LaCuS$_{2}$ [P2$_{1}$/c], +2% uniaxial strain along [010], other dimensions held by SevenNet-0 (machine-learned potential) → strain energy E$_{s}$ 2.537 meV atom⁻¹, uniaxial stress (tension positive) 1.792 GPa